| Compound | Symmetry | Functional | Shear modulus [GPa] | Young's modulus [GPa] |
|---|---|---|---|---|
| hexagonal rubidium vanadium fluoride (RbVF₄) | P6̄2m, no. 189 | r2SCAN+U | 18 | 46 |
| TlGa11As12 | P3m1 | DFT-r2SCAN | 44 | 110 |
| Li2PoO4 | P4122 | DFT-r2SCAN | 38 | 96 |
| monoclinic nickel palladium boride (Ni₉Pd₂B₁₀) | C2/m, no. 12 | DFT-r2SCAN | 99 | 264 |
| tetragonal silver beryllium aluminum telluride (AgBe₂AlTe₄) | I4̄, no. 82 | r2SCAN+rVV10 | 27 | 71 |
| triclinic TlIO₇Se | P1, no. 1 | r2SCAN+rVV10 | 17 | 43 |
| Cs2Hf9N12 | C2/m | DFT-r2SCAN | 64 | 166 |
| monoclinic zirconium niobium carbide (ZrNb₂C₃) | C2/m, no. 12 | DFT-r2SCAN | 204 | 494 |
| rhombohedral MgLiSiS | R3̄m, no. 166 | DFT-r2SCAN | 21 | 56 |
| Hf2Zr2NbC4N | C2/m | DFT-r2SCAN | 197 | 471 |
| Nb6I13F | C2221 | r2SCAN+rVV10 | 10 | 25 |
| hexagonal Li-Ir compound LiIr | P6̄m2, no. 187 | DFT-r2SCAN | 67 | 177 |